Calculated properties

Calculations on Mn2AuGa (space group I4/mmm) with r2SCAN meta-GGA yield a ρ of 9.92 g/cm^3, an energy above the convex hull of competing phases of 47 meV per atom, a cohesive energy of 3.43 eV per atom and a density of states at the Fermi level of 0.47 per eV per atom.
Calculations on Nb5Co3 (space group No. 229) with r2SCAN meta-GGA yield a net magnetic moment μ of 0.57 Bohr magnetons per atom.
With r2SCAN+rVV10, we obtain for anti-Ruddlesden–Popper Ba4As2O (space group No. 139) a calculated VBM–CBM gap of 0.93 eV.
Calculations on Sc2ZrFe3Ge3 (space group No. 62) with r2SCAN meta-GGA yield a cell volume per atom of 16.3 Å3/atom.